First-principles data

| Formula | Space group | Case | Functional | Atomic volume [Å³/atom] |
|---|---|---|---|---|
| B2NP | Pmc21 | -1.2% biaxial strain in the (100) plane | GGA-PBEsol | 8.4 |
| Ga3AlN4 | #121 | biaxial ε_∥ = -1.2%, (001) plane | GFN1-xTB (tight binding) | 12.6 |
| In4AlSbP4 | #44 | - | r2SCAN+D3(BJ) | 25.9 |
| MgRhNi2C | P4/mmm | - | PET-OMat-S (machine-learned potential) | 11.8 |
| Mo2P3 | #187 | - | HSE12s | 15.1 |
| Ti3C2P | #194 | - | PET-MAD-S 1.6 (machine-learned potential) | 11.7 |
| Ru3Zn2Si | #10 | - | GGA-PBEsol | 12.9 |
| Hf2Si | I4/mcm | - | r²SCAN | 18.5 |